Simulation summary

YPdAs in F-43m, #216 by r2SCAN -> lowest zone-centre optic mode frequency (negative when imaginary) 144.8 cm^-1
Ag3SbO4 in P-43n, +1% uniaxial strain along [110] by PBEsol -> density of electronic states g(E) within roughly 0.4 eV on either side of the Fermi level 0.400 states/eV per atom, elastic strain energy 0.120 meV per atom, uniaxial stress (+ tensile, − compressive) 0.259 GPa
ordered Ga0.2Al0.8N in Immm, #71, +3% uniaxial strain along [010] by HSE06 -> computed min. direct gap 5.059 eV
Cd2MgZn3Te6 in P1, #1 by PET-OMat-S (machine-learned potential) -> average volume per atom 33 Å³ per atom
SrCaAuSb in F-43m, #216, +1.5% uniaxial strain along [100], other dimensions held by PBEsol (remark: without LO-TO splitting) -> highest phonon wavenumber at q = 0 (without LO–TO splitting) 151 cm^-1
TaAu in Cmme, #67 by r2SCAN -> average volume per atom 18 Å³ per atom
CsLiPdO2 in C2/m, #12 by PBEsol (remark: without LO-TO splitting) -> highest phonon wavenumber at q = 0 (without LO–TO splitting) 570 cm^-1
HgZn3Se3Te in P3m1, #156 by HSE06 -> formation energy per atom -0.6 eV atom⁻¹